Calculated properties

Q: What does DFT-HSE06 give for Si on C's site next to Ti on Si's site in 4H-SiC (P63mc) (4H polytype, charge +1, spin 1/2, on the quasi-cubic site of C and the quasi-cubic site of Si, about C3v symmetry, nucleus: Si with 4 C at 1.88 to 2.00 Å, 6.66 Å from the atom with the most spin) (remark: the isotropic part lacks core polarization)?
A: The ²⁹Si A-tensor principal component of least magnitude is -14.2 MHz, the ²⁹Si A-tensor principal component of second-largest magnitude is -14.2 MHz and the largest-magnitude principal component of A(²⁹Si) is -22.3 MHz.